Simulation summary

According to SevenNet-l3i5 (machine-learned potential), hexagonal Mo₂TiC₃ (P-6m2) (ε_biax = +4.5% in the (0001) plane) has an average volume per atom of 11 Å3/atom.
According to PET-MAD-S 1.6 (machine-learned potential), tetragonal Cu₂Ni (I4/mmm) has an average volume per atom of 11 Å3/atom.